Relaxed structures from a DFT study of these cases:
- an In vacancy with added 3 H near the interface of amorphous HfO2 on amorphous In2O3
- an In vacancy near the interface of amorphous HfO2 on amorphous In2O3

They can include metastable forms and reference structures, such as a clean host or a free molecule. Learned potentials proposed many of the starting structures, and made any amorphous part.

A periodic cell (H3Hf40In51O158, charge +2), relaxed in r2SCAN:
252
Lattice="11 0 0 0 11 0 0 0 26.2338" pbc="T T T"
O 10.818 9.491 0.017
O 9.507 7.12 0.271
Hf 7.67 8.124 0.275
O 5.797 9.405 0.319
Hf 5.747 5.375 0.352
O -0.001 4.529 0.458
In 1.855 5.599 0.494
O 4.001 6.274 0.54
O 0.978 0.867 0.57
In 9.773 0.215 0.753
O 7.66 0.94 0.877
O 2.732 3.616 1.006
O 2.665 9.756 1.06
In 4.057 8.247 1.171
In 5.708 0.275 1.523
In 0.725 2.869 1.46
O 6.668 6.975 1.635
O 3.801 1.267 1.671
O 8.646 9.297 1.737
O 1.589 7.2 1.925
In 10.758 8.228 1.877
O 9.838 1.939 2.059
In 7.848 2.823 2.14
O 5.827 4.405 2.098
In 2.071 0.16 2.45
In 4.229 3.117 2.703
O 8.492 4.722 2.716
O 6.048 1.932 2.927
O 1.166 4.687 2.913
O 0.19 10.089 3.008
O 4.18 7.741 3.191
O 1.303 1.896 3.303
In 6.833 5.801 3.378
O 5.755 10.175 3.374
In 7.586 9.152 3.491
In 10.274 5.127 3.617
In 2.453 6.479 3.662
O 10.261 7.3 3.806
In 10.248 1.502 4.109
O 3.73 4.75 4.077
O 8.247 2.193 4.358
O 7.342 7.451 4.549
O 2.623 10.646 4.539
In 1.873 3.501 4.627
In 6.432 0.908 4.741
In 4.178 9.153 4.745
O 3.803 2.34 4.837
O 10.749 3.377 4.942
In 0.801 9.592 4.953
O 8.046 10.485 5
O 2.181 8.026 5.155
O 6.505 5.044 5.4
O 9.244 5.244 5.55
O 1.486 5.467 5.551
O 10.687 0.41 5.807
In 4.857 3.86 5.826
In 9.623 7.216 5.843
In 8.122 3.537 5.95
O 4.984 10.879 6.047
In 3.074 0.912 6.237
O 4.524 7.701 6.261
O 6.37 2.363 6.404
In 6.389 6.976 6.412
O 10.675 8.881 6.584
O 1.714 2.691 6.716
In 0.011 4.526 6.838
In 2.736 6.604 6.788
In 9.018 10.217 6.795
O 8.092 7.904 7.108
O 4.295 5.037 7.478
O 9.564 3.035 7.592
In 0.205 1.483 7.676
O 1.824 10.939 7.728
O 10.284 6.278 7.786
In 5.727 0.696 7.946
O 7.233 10.215 7.928
O 3.944 1.806 8.09
O 1.626 5.064 8.267
O 2.105 7.764 8.416
O 7.496 5.242 8.479
In 0.649 9.392 8.538
In 2.904 3.532 8.591
O 9.981 10.98 8.586
O 5.636 7.522 8.806
In 8.642 7.077 8.937
H 6.289 8.187 9.148
O 6.91 1.777 9.336
In 5.62 5.437 9.289
O 7.489 9.608 9.256
O 4.563 10.407 9.277
In 8.562 3.618 9.439
In 3.794 8.541 9.375
O 1.363 2.165 9.48
In 0.579 6.273 9.547
O 10.39 8.175 9.636
In 2.85 0.573 9.706
In 8.366 0.349 10.143
O 4.332 4.078 10.136
O 10.275 4.695 10.222
O 1.927 9.756 10.358
O 9.42 2.077 10.75
O 8.153 7.347 10.933
In 5.566 2.35 11.009
In 0.315 3.015 11.108
O 7.162 3.824 11.122
O 3.547 7.313 11.075
O 3.712 1.508 11.373
H 6.394 4.959 11.501
O 5.864 5.851 11.534
O 0.715 6.934 11.577
In 9.901 8.273 11.682
O 1.91 4.317 11.828
In 3.76 5.369 11.934
O 9.032 10.233 11.885
O 6.973 1.058 12.022
In 2.077 8.489 12.034
H 5.564 8.755 12.193
In 8.299 2.803 12.541
O 0.852 1.61 12.79
In 7.369 6.808 12.762
O 4.613 3.662 13.048
O 10.178 3.739 12.969
In 0.189 5.494 12.987
O 6.094 8.681 13.002
In 2.866 2.472 13.067
O 0.319 9.13 13.189
In 10.42 0.003 13.318
In 7.323 10.463 13.292
O 9.438 7.03 13.395
O 3.327 9.099 13.553
O 9.173 1.553 14.026
O 3.87 6.106 14.07
O 7.153 3.45 14.243
O 1.512 3.93 14.371
O 6.528 6.15 14.524
O 3.581 1.108 14.593
O 8.826 9.506 14.601
Hf 0.06 2.612 14.67
Hf 5.394 4.33 14.821
O 0.718 6.462 14.762
Hf 4.506 8.064 14.845
In 2.247 10.486 14.769
O 6.826 0.409 15.119
Hf 10.417 8.072 15.129
O 0.449 0.53 15.167
Hf 2.387 5.505 15.525
Hf 7.901 2.217 15.712
O 9.608 3.605 15.703
O 6.285 8.524 15.673
O 1.214 8.876 15.658
O 3.599 3.896 15.897
O 3.85 9.769 16.077
Hf 4.864 0.673 16.203
O 9.144 6.528 16.207
O 5.87 2.618 16.318
O 3.368 7.207 16.322
Hf 7.143 6.872 16.482
Hf 8.04 10.068 16.497
O 9.105 0.816 16.621
O 0.851 2.461 16.636
O 5.718 5.377 16.694
O 9.959 9.242 16.879
Hf 9.342 4.754 17.32
O 1.74 5.076 17.37
Hf 2.231 8.569 17.382
Hf 0.055 0.803 17.452
O 6.229 10.765 17.467
O 3.595 1.181 17.63
O 8.006 3.237 17.561
Hf 2.535 3.138 17.683
O 7.707 8.39 17.738
O 1.423 10.401 17.919
Hf 6.208 4.015 18.043
O 0.656 7.488 18.08
O 7.625 5.652 18.259
O 4.363 3.463 18.562
O 10.588 4.477 18.776
O 8.483 10.357 18.82
Hf 9.95 8.63 18.879
O 1.463 1.694 18.97
O 10.036 1.587 19.069
Hf 6.542 9.708 19.137
O 3.158 9.081 19.161
Hf 2.891 0.172 19.417
Hf 1.185 5.844 19.368
O 5.801 7.877 19.377
O 2.099 3.912 19.64
O 3.109 6.315 19.556
O 8.983 7.259 19.909
O 4.936 10.739 19.934
O 6.096 4.484 20.098
Hf 0.196 2.949 20.169
Hf 7.099 6.426 20.253
O 10.483 9.948 20.283
Hf 8.913 0.6 20.468
Hf 3.991 7.711 20.502
O 7.178 1.802 20.618
Hf 4.068 3.669 20.551
O 0.423 7.469 20.573
O 3.627 1.708 20.805
O 7.175 10.244 21.069
O 0.251 4.921 21.172
O 1.895 10.759 21.224
O 8.412 5.135 21.272
O 9.553 2.485 21.386
O 5.425 6.679 21.49
Hf 5.608 0.776 21.583
Hf 0.815 9.103 21.745
Hf 7.427 3.496 21.858
Hf 9.866 6.533 21.857
O 1.059 2.477 22.008
O 3.162 4.714 21.984
O 7.761 7.571 22.032
O 2.737 8.104 22.021
O 5.346 2.853 22.162
O 9.287 0.127 22.422
O 9.976 8.525 22.644
Hf 2.445 1.08 22.84
O 4.217 10.921 22.753
Hf 8.011 9.559 22.923
Hf 1.282 4.442 23.023
O 0.684 6.483 23.117
O 6.421 4.812 23.178
Hf 10.172 1.794 23.357
Hf 6.389 6.835 23.386
O 6.73 0.332 23.541
O 8.152 2.746 23.539
Hf 4.405 4.397 23.636
O 6.1 8.858 23.628
O 2.978 2.818 23.825
O 1.124 9.056 23.826
O 0.783 0.617 23.872
O 9.276 6.261 23.912
O 4.477 6.451 23.916
O 10.716 3.672 24.027
Hf 2.563 7.316 23.986
O 2.464 5.211 24.519
Hf 4.993 10.306 24.57
Hf 10.433 7.88 24.701
O 8.53 8.992 24.821
O 3.124 0.443 24.874
O 3.478 8.884 24.992
O 9.3 1.127 25.117
Hf 7.389 1.802 25.17
In 9.398 4.798 25.428
O 6.874 6.576 25.378
O 5.019 3.824 25.485
Hf 1.674 10.178 25.528
O 1.218 7.293 25.568
O 5.481 1.062 25.674
In 3.573 2.217 25.906
O 7.769 3.647 26.192

A periodic cell (H3Hf40In51O158, charge +2), relaxed in r2SCAN:
252
Lattice="11 0 0 0 11 0 0 0 26.2338" pbc="T T T"
O 10.823 9.497 0.017
Hf 5.753 5.376 0.336
O 9.511 7.131 0.273
Hf 7.676 8.13 0.269
O 5.795 9.409 0.324
O 10.995 4.539 0.472
In 1.861 5.602 0.48
O 4.008 6.274 0.536
O 0.979 0.868 0.57
In 9.772 0.218 0.744
O 7.657 0.944 0.873
O 2.731 3.619 1
O 2.668 9.755 1.06
In 4.057 8.243 1.173
In 5.702 0.279 1.519
In 0.729 2.868 1.452
O 6.668 6.977 1.625
O 3.798 1.273 1.67
O 8.644 9.306 1.737
O 1.605 7.198 1.918
In 10.772 8.23 1.863
O 9.84 1.941 2.054
In 7.845 2.818 2.128
O 5.826 4.403 2.081
In 2.072 0.159 2.446
In 4.231 3.121 2.697
O 8.484 4.71 2.721
O 6.046 1.934 2.926
O 1.178 4.683 2.92
O 0.196 10.085 3.017
O 4.187 7.734 3.196
O 1.303 1.893 3.301
In 6.822 5.798 3.359
O 5.741 10.181 3.376
In 7.569 9.159 3.48
In 10.275 5.107 3.598
In 2.454 6.472 3.66
O 10.274 7.276 3.77
In 10.251 1.5 4.101
O 3.739 4.745 4.075
O 8.248 2.182 4.353
O 7.346 7.445 4.525
O 2.629 10.652 4.546
In 1.88 3.492 4.627
In 6.423 0.914 4.743
In 4.174 9.152 4.745
O 3.81 2.334 4.843
O 10.75 3.375 4.937
In 0.81 9.609 4.967
O 8.02 10.474 5.013
O 2.175 8.025 5.154
O 6.502 5.038 5.382
O 9.254 5.247 5.552
O 1.507 5.456 5.558
O 10.673 0.413 5.808
In 4.857 3.856 5.835
In 9.637 7.228 5.78
In 8.124 3.54 5.93
O 4.989 10.877 6.057
In 3.077 0.913 6.25
O 4.522 7.708 6.27
O 6.377 2.364 6.411
In 6.381 6.962 6.381
O 10.663 8.885 6.58
O 1.715 2.682 6.716
In 0.021 4.522 6.828
In 2.735 6.607 6.792
In 9.004 10.22 6.796
O 8.092 7.905 7.044
O 4.293 5.037 7.486
O 9.568 3.033 7.582
In 0.201 1.477 7.677
O 10.35 6.308 7.748
O 1.808 10.933 7.729
In 5.725 0.664 7.954
O 7.226 10.148 7.97
O 3.947 1.799 8.102
O 1.611 5.031 8.29
O 7.497 5.231 8.429
O 2.087 7.758 8.415
In 0.632 9.381 8.544
In 2.912 3.523 8.614
O 9.963 10.972 8.59
In 8.685 7.051 8.811
O 5.657 7.515 8.817
H 6.299 8.206 9.135
O 6.917 1.744 9.335
In 5.639 5.435 9.294
O 7.503 9.537 9.292
O 4.54 10.387 9.253
In 8.518 3.557 9.401
In 3.8 8.516 9.396
O 1.345 2.162 9.484
In 0.607 6.273 9.561
In 2.836 0.556 9.706
O 10.331 8.177 9.653
O 4.357 4.08 10.145
In 8.354 0.32 10.171
O 10.179 4.749 10.237
O 1.914 9.734 10.353
O 9.405 2.068 10.743
O 8.407 6.773 10.927
In 5.563 2.346 11.031
H 8.943 5.934 10.975
O 3.43 7.209 10.989
In 0.284 3.005 11.111
O 7.153 3.83 11.091
O 3.7 1.513 11.356
H 6.43 5.025 11.526
O 5.9 5.905 11.565
O 0.68 6.931 11.596
In 9.943 8.271 11.718
O 1.896 4.319 11.775
In 3.783 5.352 11.938
O 8.951 10.15 11.884
O 6.979 1.065 12.038
In 2.095 8.475 12.035
In 8.283 2.829 12.542
O 0.828 1.616 12.803
O 10.168 3.768 12.943
In 7.27 6.958 12.874
In 0.313 5.44 13.007
In 2.854 2.458 13.063
O 4.611 3.648 13.054
O 6.067 8.651 13.11
O 0.328 9.157 13.178
In 7.171 10.392 13.276
O 9.341 7.133 13.415
In 10.31 10.963 13.401
O 3.302 9.097 13.551
O 9.175 1.604 14.026
O 3.842 6.114 14.021
O 7.155 3.506 14.245
O 1.509 3.962 14.347
O 3.563 1.121 14.589
O 6.412 6.215 14.612
O 8.857 9.585 14.61
Hf 0.06 2.615 14.662
Hf 4.62 8.087 14.733
In 2.236 10.483 14.75
O 0.686 6.471 14.771
Hf 5.378 4.34 14.85
O 6.816 0.425 15.114
O 0.438 0.535 15.175
Hf 10.387 8.083 15.15
Hf 2.398 5.557 15.531
Hf 7.895 2.23 15.7
O 9.616 3.626 15.692
O 1.198 8.879 15.651
O 6.318 8.566 15.793
O 3.582 3.923 15.893
O 3.879 9.787 16.031
Hf 4.86 0.665 16.195
O 9.104 6.55 16.217
O 5.866 2.636 16.309
O 3.403 7.231 16.272
Hf 8.032 10.084 16.507
O 9.101 0.837 16.611
O 0.861 2.473 16.621
Hf 7.107 6.891 16.567
O 5.708 5.356 16.752
O 9.961 9.268 16.881
Hf 9.342 4.763 17.311
Hf 2.256 8.572 17.343
Hf 0.061 0.808 17.439
O 1.748 5.1 17.37
O 6.23 10.791 17.486
O 3.601 1.191 17.627
O 8.018 3.24 17.551
Hf 2.536 3.152 17.676
O 7.774 8.399 17.806
O 1.445 10.416 17.888
Hf 6.22 3.995 18.07
O 0.664 7.508 18.072
O 7.635 5.641 18.296
O 4.363 3.458 18.566
O 10.594 4.487 18.765
O 8.478 10.397 18.819
Hf 9.931 8.634 18.869
O 1.464 1.703 18.96
O 10.041 1.597 19.064
O 3.16 9.085 19.137
Hf 6.547 9.718 19.143
O 5.806 7.873 19.349
Hf 2.89 0.175 19.399
Hf 1.188 5.861 19.36
O 2.097 3.921 19.635
O 3.114 6.318 19.56
O 9 7.251 19.929
O 4.928 10.728 19.946
O 6.088 4.487 20.12
Hf 0.197 2.96 20.159
Hf 7.103 6.432 20.262
O 10.477 9.951 20.274
Hf 8.916 0.614 20.462
Hf 4.061 3.673 20.549
Hf 3.992 7.729 20.485
O 7.172 1.81 20.614
O 0.435 7.474 20.574
O 3.629 1.712 20.803
O 7.174 10.251 21.073
O 0.249 4.927 21.17
O 1.894 10.766 21.213
O 8.411 5.139 21.283
O 9.553 2.495 21.383
O 5.425 6.707 21.487
Hf 5.603 0.782 21.582
Hf 0.815 9.112 21.734
Hf 7.42 3.503 21.858
Hf 9.873 6.535 21.851
O 1.058 2.482 22.003
O 3.159 4.723 21.985
O 7.763 7.58 22.037
O 2.743 8.116 22.014
O 5.34 2.855 22.171
O 9.29 0.134 22.42
O 9.979 8.53 22.641
Hf 2.443 1.084 22.831
O 4.217 10.927 22.756
Hf 8.017 9.565 22.92
Hf 1.283 4.445 23.017
O 0.691 6.489 23.115
O 6.416 4.822 23.175
Hf 10.174 1.8 23.35
Hf 6.382 6.846 23.382
O 6.731 0.342 23.543
O 8.155 2.756 23.539
Hf 4.404 4.399 23.63
O 6.106 8.868 23.636
O 2.974 2.822 23.821
O 1.126 9.061 23.819
O 0.783 0.621 23.866
O 9.286 6.265 23.915
O 4.474 6.456 23.916
O 10.722 3.674 24.031
Hf 2.564 7.322 23.974
O 2.463 5.215 24.519
Hf 4.992 10.312 24.569
Hf 10.437 7.884 24.694
O 8.538 9.002 24.821
O 3.122 0.448 24.873
O 3.478 8.889 24.987
O 9.299 1.132 25.113
Hf 7.388 1.804 25.161
In 9.402 4.795 25.422
O 6.88 6.584 25.37
O 5.019 3.824 25.479
Hf 1.679 10.178 25.521
O 1.223 7.304 25.565
O 5.479 1.067 25.674
In 3.571 2.221 25.899
O 7.768 3.653 26.187

A periodic cell (H3Hf40In51O158, charge +2), relaxed in r2SCAN:
252
Lattice="11 0 0 0 11 0 0 0 26.2338" pbc="T T T"
O 7.779 3.697 0.003
O 9.532 7.114 0.221
Hf 7.689 8.126 0.218
O 5.811 9.403 0.304
Hf 5.77 5.366 0.357
In 1.884 5.63 0.425
O 0.03 4.56 0.469
O 4.032 6.299 0.473
O 1.031 0.859 0.57
In 9.797 0.229 0.662
O 7.708 0.917 0.793
O 2.749 3.651 0.999
O 2.693 9.726 1.056
In 4.097 8.237 1.188
In 5.732 0.294 1.448
In 0.783 2.892 1.455
O 3.802 1.25 1.625
O 6.731 6.977 1.612
O 8.664 9.303 1.661
In 10.793 8.243 1.798
O 1.635 7.197 1.903
O 9.907 1.956 1.951
In 7.932 2.825 2.131
O 5.694 4.477 2.139
In 2.13 0.134 2.465
In 4.214 3.029 2.731
O 6.118 1.945 2.757
O 8.458 4.697 2.94
O 1.158 4.724 2.984
O 0.207 10.123 2.992
O 4.305 7.565 3.171
O 1.421 1.927 3.309
In 7.465 9.11 3.313
O 5.67 10.161 3.299
In 6.71 5.808 3.402
In 2.532 6.368 3.589
In 10.297 5.22 3.71
O 10.273 7.398 3.726
In 10.323 1.372 3.945
O 8.277 1.974 4.236
O 3.615 4.5 4.209
O 7.278 7.466 4.479
O 2.672 10.457 4.502
In 6.357 0.855 4.632
O 4.284 1.956 4.735
In 1.69 3.52 4.74
O 10.531 3.309 4.813
In 4.286 8.929 4.817
In 0.82 9.396 4.885
O 7.988 10.345 4.904
O 2.26 7.873 5.088
O 6.66 4.787 5.32
In 9.119 7.477 5.5
O 10.865 0.395 5.681
In 8.438 3.471 5.708
O 1.331 5.408 5.695
In 5.019 3.575 5.772
O 9.42 5.451 5.764
O 4.702 7.327 6.14
O 5.002 10.635 6.116
In 3.157 0.726 6.153
O 6.626 2.149 6.403
O 10.473 8.847 6.502
O 2.009 2.499 6.567
In 9.099 10.52 6.589
In 2.881 6.399 6.706
In 6.284 6.254 6.894
In 10.902 5.047 7.228
O 7.895 7.525 7.152
O 4.358 4.803 7.282
O 9.765 3.208 7.502
In 0.356 1.584 7.559
In 5.916 0.646 7.827
O 7.302 10.019 7.792
O 1.789 10.835 7.756
O 2.415 7.855 8.098
O 4.056 1.601 8.172
O 9.791 0.427 8.295
O 7.329 4.944 8.345
O 1.791 4.998 8.32
O 10.784 6.84 8.441
In 0.751 9.055 8.414
In 3.154 3.478 8.552
In 8.915 7.695 8.85
O 5.625 7.311 8.968
H 6.262 8.058 8.984
O 7.514 9.507 9.165
In 8.562 3.382 9.281
O 7 1.533 9.401
O 1.444 2.184 9.427
O 4.747 10.214 9.417
In 3.814 8.298 9.486
In 2.801 0.489 9.632
O 10.148 9.146 9.826
In 8.655 0.162 10.038
In 6.199 5.405 9.993
In 1.022 5.899 9.996
O 10.252 4.567 10.062
O 4.469 4.093 10.176
H 5.311 10.291 10.198
O 2.115 9.581 10.292
H 8.96 5.998 10.727
O 8.39 6.81 10.735
O 9.418 1.964 10.808
In 5.583 2.329 10.913
O 2.996 6.971 10.889
O 7.238 3.816 10.965
In 0.284 2.946 11.088
O 3.736 1.393 11.281
O 1.712 4.56 11.607
O 0.406 7.043 11.641
O 5.694 6.175 11.8
In 9.788 8.384 11.779
In 3.752 5.295 11.988
O 8.736 10.23 11.99
In 1.96 8.465 12.061
O 6.757 1.269 12.275
In 8.219 2.86 12.527
O 0.9 1.675 12.793
O 10.115 3.77 12.902
In 2.942 2.251 13.037
In 7.17 6.976 12.954
O 4.497 3.616 13.115
In 0.105 5.511 13.066
O 5.992 8.733 13.178
O 0.244 9.234 13.187
In 7.008 10.504 13.299
O 9.218 7.137 13.411
In 10.162 10.965 13.518
O 3.219 9.026 13.552
O 9.151 1.676 14.038
O 3.785 6.09 14.064
O 7.126 3.626 14.275
O 1.449 4.054 14.276
O 3.58 1.024 14.591
Hf 0.064 2.665 14.633
O 6.279 6.324 14.716
O 8.812 9.583 14.665
O 0.59 6.516 14.799
Hf 4.588 8.076 14.773
In 2.185 10.446 14.756
Hf 5.308 4.388 14.881
O 6.806 0.465 15.175
O 0.423 0.569 15.152
Hf 10.312 8.118 15.225
Hf 2.32 5.565 15.516
Hf 7.868 2.298 15.688
O 9.627 3.691 15.681
O 1.137 8.887 15.669
O 3.515 3.932 15.907
O 6.25 8.618 15.877
O 3.82 9.78 16.057
Hf 4.844 0.662 16.233
O 9.034 6.608 16.235
O 5.83 2.658 16.316
O 3.343 7.231 16.286
Hf 8.006 10.146 16.549
O 9.085 0.892 16.601
O 0.862 2.495 16.591
Hf 7.029 6.94 16.645
O 5.652 5.362 16.804
O 9.953 9.35 16.916
Hf 9.322 4.807 17.304
Hf 2.228 8.589 17.349
Hf 0.043 0.842 17.429
O 1.689 5.115 17.369
O 8.008 3.28 17.532
O 6.194 10.816 17.53
O 3.58 1.211 17.636
Hf 2.511 3.185 17.678
O 7.79 8.443 17.836
O 1.424 10.447 17.881
Hf 6.2 3.999 18.087
O 0.612 7.527 18.056
O 7.611 5.656 18.314
O 4.341 3.466 18.572
O 10.559 4.513 18.769
O 8.444 10.454 18.817
Hf 9.916 8.663 18.88
O 1.441 1.735 18.951
O 10.025 1.629 19.054
O 3.123 9.114 19.133
Hf 6.53 9.726 19.165
O 5.787 7.865 19.285
Hf 2.867 0.2 19.396
Hf 1.16 5.887 19.35
O 3.083 6.358 19.525
O 2.079 3.954 19.638
O 8.981 7.272 19.927
O 4.901 10.714 19.968
O 6.061 4.504 20.132
Hf 0.178 2.991 20.15
Hf 7.088 6.448 20.265
O 10.457 9.988 20.27
Hf 8.902 0.65 20.453
Hf 3.977 7.755 20.455
O 7.151 1.835 20.6
Hf 4.044 3.684 20.552
O 0.417 7.507 20.556
O 3.618 1.726 20.799
O 7.165 10.269 21.074
O 0.236 4.96 21.166
O 1.875 10.802 21.206
O 8.399 5.157 21.267
O 9.534 2.531 21.37
O 5.419 6.768 21.469
Hf 5.595 0.799 21.583
Hf 0.808 9.142 21.72
Hf 9.859 6.558 21.837
Hf 7.408 3.525 21.851
O 1.048 2.516 21.994
O 3.156 4.756 21.976
O 7.76 7.602 22.03
O 2.733 8.143 21.983
O 5.326 2.867 22.176
O 9.286 0.169 22.407
O 9.977 8.558 22.619
O 4.207 10.942 22.747
Hf 2.436 1.11 22.829
Hf 8.027 9.591 22.908
Hf 1.277 4.477 23.005
O 6.397 4.855 23.139
O 0.687 6.527 23.109
Hf 10.18 1.841 23.328
Hf 6.375 6.873 23.373
O 6.733 0.375 23.522
O 8.153 2.814 23.541
Hf 4.399 4.426 23.625
O 6.126 8.895 23.64
O 2.963 2.853 23.815
O 1.134 9.099 23.794
O 0.78 0.657 23.855
O 9.287 6.282 23.889
O 4.466 6.488 23.876
Hf 2.574 7.361 23.944
O 10.725 3.713 24.027
O 2.465 5.247 24.503
Hf 4.997 10.337 24.548
Hf 10.456 7.901 24.654
O 8.567 9.024 24.798
O 3.127 0.474 24.861
O 3.49 8.923 24.947
O 9.313 1.178 25.068
Hf 7.394 1.839 25.151
O 6.876 6.575 25.35
In 9.422 4.841 25.434
O 5.04 3.836 25.464
O 1.246 7.354 25.546
Hf 1.712 10.183 25.523
O 5.485 1.093 25.644
In 3.572 2.244 25.891
O 10.841 9.503 26.217

A periodic cell (H3Hf40In51O158, charge +2), relaxed in r2SCAN:
252
Lattice="11 0 0 0 11 0 0 0 26.2338" pbc="T T T"
O 10.759 9.502 -0.001
O 9.452 7.129 0.267
Hf 7.642 8.138 0.296
O 5.783 9.437 0.275
O 10.949 4.454 0.411
Hf 5.635 5.431 0.407
In 1.748 5.581 0.468
O 3.877 6.309 0.538
O 0.904 0.865 0.598
In 9.722 0.233 0.742
O 7.659 0.94 0.817
O 2.556 9.712 1.045
O 2.676 3.596 1.061
In 4.062 8.315 1.052
In 5.756 0.26 1.53
In 0.648 2.848 1.525
O 6.6 7.009 1.644
O 3.793 1.206 1.653
O 8.592 9.343 1.74
In 10.595 8.269 1.923
O 1.266 7.066 1.976
In 7.836 2.901 2.127
O 9.753 1.925 2.15
O 5.612 4.539 2.201
In 2.06 0.118 2.469
In 4.179 3.071 2.676
O 8.347 4.828 2.728
O 6.077 1.986 2.832
O 0.956 4.605 2.959
O 4.024 7.83 3.063
O 0.261 9.98 3.09
O 1.222 1.814 3.344
In 6.694 5.922 3.446
O 5.933 10.213 3.376
In 2.385 6.557 3.586
In 10.111 5.092 3.723
In 7.792 9.02 3.663
O 9.576 7.511 3.802
In 10.095 1.498 4.217
O 3.407 4.824 4.236
O 8.175 2.369 4.499
O 2.797 10.6 4.518
In 1.77 3.433 4.607
O 6.423 7.727 4.57
In 6.496 0.951 4.662
O 3.857 2.333 4.681
In 4.423 9.061 4.729
O 8.254 10.628 4.909
In 0.978 9.656 5.034
O 10.725 3.354 5.054
O 2.324 8 5.152
O 6.351 5.125 5.411
O 9.071 5.274 5.585
O 0.81 5.886 5.573
O 10.812 0.399 5.81
In 4.72 3.903 5.771
In 9.937 7.144 5.933
O 5.111 10.858 6.036
In 3.211 0.891 6.189
In 7.889 3.665 6.205
O 6.205 2.367 6.374
O 1.924 2.624 6.637
In 6.323 6.962 6.555
O 10.844 8.888 6.636
In 2.507 6.553 6.745
In 9.111 10.189 6.737
O 4.421 7.858 6.762
O 8.196 8.033 6.775
In 10.82 4.5 6.897
O 3.956 5.025 7.296
In 0.358 1.46 7.635
O 9.674 2.86 7.614
O 1.954 10.898 7.704
In 5.865 0.787 7.843
O 7.265 10.167 7.9
O 10.004 6.249 7.954
O 4.018 1.689 8.225
O 7.442 4.597 8.179
O 1.444 4.949 8.224
O 2.024 7.692 8.471
O 10.047 10.973 8.533
In 2.988 3.577 8.58
In 0.718 9.408 8.599
O 6.205 7.098 8.718
In 8.435 7.542 8.81
In 4.195 8.016 8.922
O 7.558 9.618 9.243
O 4.626 10.085 9.324
O 6.995 1.604 9.38
O 1.459 2.177 9.45
In 8.711 3.466 9.407
In 0.469 6.276 9.493
In 2.895 0.531 9.704
O 10.287 8.28 9.669
In 6.205 5.262 9.758
H 5.324 10.044 9.995
In 8.546 0.301 10.121
O 4.482 4.066 10.1
O 10.283 4.658 10.316
O 1.675 9.998 10.441
O 9.527 2.004 10.814
H 8.995 5.905 10.815
O 8.404 6.704 10.814
O 3.501 7.29 10.783
In 5.648 2.346 10.981
O 7.279 3.808 11.009
In 0.402 2.958 11.103
O 3.843 1.38 11.393
O 0.699 6.911 11.543
O 5.829 6.092 11.631
In 9.934 8.23 11.726
O 2.03 4.276 11.755
In 2.111 8.485 11.769
In 3.866 5.451 11.881
O 8.978 10.149 11.871
O 7.005 1.143 12.125
In 8.351 2.867 12.544
O 0.931 1.603 12.808
In 7.2 6.923 12.85
H 4.016 9.908 12.832
In 0.48 5.389 12.945
In 2.955 2.486 13.023
O 10.257 3.762 12.969
O 4.632 3.75 13.117
O 6.045 8.758 13.145
O 0.363 9.105 13.15
O 3.375 9.333 13.284
In 7.271 10.434 13.288
In 10.393 10.961 13.338
O 9.223 7.19 13.405
O 3.551 6.427 13.856
O 9.246 1.597 14.014
O 7.263 3.547 14.282
O 1.589 3.968 14.332
O 3.624 1.134 14.568
Hf 0.127 2.62 14.64
O 6.187 6.285 14.627
O 8.917 9.631 14.599
Hf 4.704 8.079 14.728
O 0.613 6.414 14.77
In 2.252 10.54 14.784
Hf 5.464 4.273 14.896
O 6.886 0.424 15.141
Hf 10.407 8.079 15.089
O 0.455 0.53 15.169
Hf 2.416 5.608 15.484
O 1.289 8.841 15.577
Hf 7.978 2.202 15.7
O 9.69 3.584 15.718
O 6.397 8.554 15.795
O 3.635 3.999 15.887
O 3.965 9.772 15.869
Hf 4.926 0.667 16.183
O 9.057 6.503 16.18
O 5.92 2.607 16.3
O 3.492 7.224 16.301
Hf 8.081 10.058 16.507
O 9.161 0.807 16.625
O 0.955 2.471 16.591
Hf 7.118 6.875 16.613
O 5.804 5.283 16.785
O 9.982 9.169 16.848
Hf 9.369 4.751 17.3
O 1.778 5.127 17.349
Hf 2.265 8.531 17.336
Hf 0.123 0.84 17.434
O 6.246 10.754 17.482
O 3.642 1.167 17.597
O 8.071 3.208 17.556
Hf 2.584 3.199 17.656
O 7.802 8.375 17.836
O 1.479 10.409 17.826
Hf 6.291 3.953 18.126
O 0.688 7.503 18.064
O 7.681 5.614 18.345
O 4.409 3.434 18.567
O 10.63 4.483 18.745
O 8.507 10.386 18.8
O 1.504 1.711 18.941
Hf 9.943 8.624 18.878
O 10.079 1.592 19.059
O 3.182 9.088 19.098
Hf 6.569 9.7 19.142
O 5.816 7.858 19.34
Hf 2.92 0.176 19.381
Hf 1.206 5.863 19.359
O 2.129 3.932 19.618
O 3.122 6.34 19.567
O 9 7.268 19.956
O 4.94 10.699 19.953
Hf 0.221 2.96 20.15
O 6.095 4.489 20.15
Hf 7.105 6.437 20.292
O 10.489 9.959 20.27
Hf 8.932 0.616 20.452
Hf 3.999 7.751 20.493
O 7.175 1.821 20.596
Hf 4.077 3.666 20.554
O 0.433 7.489 20.558
O 3.655 1.704 20.78
O 0.262 4.931 21.148
O 7.196 10.255 21.056
O 1.907 10.763 21.196
O 8.421 5.137 21.295
O 9.566 2.491 21.368
O 5.416 6.724 21.496
Hf 5.615 0.78 21.579
Hf 0.815 9.118 21.738
Hf 7.416 3.508 21.864
Hf 9.873 6.539 21.86
O 1.085 2.49 21.982
O 3.169 4.709 21.991
O 2.735 8.122 22.016
O 7.753 7.571 22.053
O 5.344 2.845 22.182
O 9.283 0.137 22.41
O 9.97 8.535 22.646
O 4.207 10.946 22.748
Hf 2.439 1.086 22.83
Hf 8.005 9.565 22.916
Hf 1.279 4.449 23.004
O 0.682 6.488 23.098
O 6.4 4.831 23.176
Hf 10.163 1.804 23.345
Hf 6.36 6.858 23.408
O 6.725 0.349 23.523
O 8.154 2.783 23.547
O 6.07 8.885 23.593
Hf 4.395 4.396 23.652
O 0.77 0.626 23.849
O 2.976 2.813 23.836
O 1.115 9.061 23.826
O 9.261 6.271 23.921
O 4.447 6.453 23.918
O 10.703 3.688 23.983
Hf 2.539 7.321 23.985
O 2.435 5.21 24.521
Hf 4.974 10.332 24.556
Hf 10.398 7.897 24.715
O 8.481 8.989 24.815
O 3.092 0.438 24.88
O 3.473 8.882 25.001
O 9.294 1.145 25.093
Hf 7.369 1.806 25.158
In 9.354 4.776 25.391
O 6.789 6.599 25.405
O 4.971 3.858 25.53
Hf 1.619 10.191 25.529
O 1.188 7.298 25.565
O 5.46 1.085 25.655
In 3.543 2.213 25.92
O 7.739 3.644 26.216
